ωB97X-D3(BJ) gives gaseous CoOF2⁺ (triplet, cation of: difluorooxocobalt) (remark: lacks the spin-orbit correction) a Hirshfeld charge q(Co) of 0.95 e, a Hirshfeld charge q(O) of 0.28 e, a Hirshfeld (stockholder) charge of each F atom of -0.12 e, a Hirshfeld spin population ρ_spin(Co) of 3.13, a Hirshfeld spin population ρ_spin(O) of -1.88 and a Hirshfeld atomic spin population of each F of 0.38.
B2GP-PLYP-D3(BJ)//ωB97X-D3(BJ) predicts that gaseous Nb(NH2)2 (name: diamidoniobium) (remark: the doublet is spin-contaminated, so the true gap may differ much) has an electronic spin-state splitting E_doublet − E_quartet of 0.34 eV.